First-principles data

| Compound | Space group | Case | Theory | Remark | Result |
|---|---|---|---|---|---|
| SiH<sub>2</sub>I<sub>2</sub> adsorbed on the F-precovered (14.5 nm⁻²), Si-terminated (112) surface of tetragonal MoSi<sub>2</sub> | - | periodic surface cell of 1.24 square nanometres | RPBE//rev-vdW-DF2 | the same calculation in rev-vdW-DF2 missed its lab check on clean surfaces; the surface itself rearranges; an adsorbed state may be short-lived; the layer has a lower arrangement that the search missed; may include a further rebuilding of the surface | adsorption energy (negative if bound) 0.19 eV; change in adsorption energy from the clean surface (positive if weaker) 0.02 eV |
| arsenic-doped ZnSe (F-43m) with a dopant concentration of 6.9×10²⁰ atoms/cm³ (3.12% of the selenium replaced) | - | periodic neutral impurities, r2SCAN lattice of the undoped host, spin-orbit coupling neglected | TASK on r2SCAN geometries | the same calculation in HSE06 missed its lab check | calculated change in the band gap (undoped host with as many holes in jellium) 0.019 eV; rise of the absorption edge (undoped host with as many holes in jellium) 0.291 eV; optical effective mass (undoped host with as many holes in jellium) 0.697 m_e; unscreened plasma energy (undoped host with as many holes in jellium) 1.17 eV |
| the first transition state in the aqueous cleavage of the Si-Ge bond of SiH3-GeH3 (a cluster model of SiGe) by F⁻ with NH4⁺ | - | 3 further explicit waters, etchant at 1 mol/L, its parts already together, associative path; at this point: Si-F forms | ωB97M-V/SMD//B3LYP-D4 | - | Si-Ge Wiberg bond order (bond to the leaving group) 0.92; intrinsic atomic orbital charge on the central Si 0.55 e; intrinsic atomic orbital charge on the leaving Ge 0.13 e; Si-F Wiberg bond order (forming bond) 0.12 |
| rutile (titanium dioxide) | - | Ta replacing Ti, μ<sub>tot</sub>(q = +1) = 0 μB, μ<sub>tot</sub>(q = 0) = 1 μB | HSE06 hybrid DFT | depends on the cell's size; such barriers missed their lab check, and real ones can be far lower | classical capture barrier from the configuration-coordinate curves (electron capture at charge +1) 0.05 eV; Marcus capture barrier (electron capture at charge +1) 0.06 eV |
| hafnium carbide | Fm-3m, No. 225 | Sb diffusing by the vacancy mechanism, C sublattice, paired with V_C, rich limits at the elemental references or the onset of spontaneous vacancy formation, other compounds not considered | RPBE on r2SCAN geometries | the same calculation in r2SCAN missed its lab check; diffusion in real samples may be far faster | activation energy of diffusion with equilibrium vacancies (Hf-rich) 3.43 eV; activation energy of diffusion with equilibrium vacancies (C-rich) 4.55 eV |
| OH-terminated amorphous Al<sub>2</sub>O<sub>3</sub> (7.2 OH nm⁻²) | - | C atom (in a molecule with no bond to the surface; bonded to 3 H and Hf; one of 2 alike) of intact adsorbed HfCp2Me2, coverage 0.90 × 10¹⁴ cm⁻² | PBEsol ΔSCF on r2SCAN+rVV10 geometries | its lab check passed, but had no case like this; one small patch, and a learned potential made the glass; the surface is metastable, as it has a lower form | core-level C 1s binding energy (from the vacuum level of the adsorbate-free surface, calibrated to one measured line) 287.90 eV |
| reaction CoCp2* → Co(cyclo[CCHCHCHCH])(Cp)* + H* on Co(0001) | - | - | harmonic transition-state theory on rev-vdW-DF2 | this method missed its lab check on barriers; an adsorbate's ring lies on the surface, and has nearly left its metal; it probably has a faster way to split | log10 of the backward rate constant in s⁻¹ (300 °C, per site at unit coverages) -3.5 |
| polar orthorhombic Hf<sub>0.5</sub>Zr<sub>0.5</sub>O<sub>2</sub>(111) thin film (space group Pca2_1) with platinum (111) top and bottom electrodes shorted together | - | 6 cation planes thick, ordered alloy, fcc Pt strained to fit the film, abrupt single-domain model, polarization counted from cubic fluorite, with 1/2 N added for each outermost cation at its top interface | PBEsol on r2SCAN+rVV10 geometries | not checked against measurements; an electrode reconstructed; such voltages were far off in lab checks, mostly with the wrong sign | built-in voltage (top electron barrier minus bottom, at zero displacement field) 0.09 V |